First-principles data

| Formula | Case | Method | Remark | Fermi contact hyperfine parameter a of ¹¹⁵In [MHz] | Axial component of the ¹¹⁵In hyperfine tensor, (A∥ − a_iso)/2 [MHz] |
|---|---|---|---|---|---|
| c-In2O3 | complex of an indium vacancy and a nitrogen atom occupying an oxygen lattice site (V_In–N_O), charge +1, spin 1/2, on the In site with 6 O at a mean 2.19 Å, about C1 symmetry, nucleus: In with 6 O at 2.14 to 2.25 Å, 3.0 Å from the atom with the most spin | PBEsol on HSE06 geometries | this charge is never the stable one; rough, as it's sensitive to the k-mesh; the isotropic part lacks core polarization | 120 | 6.65 |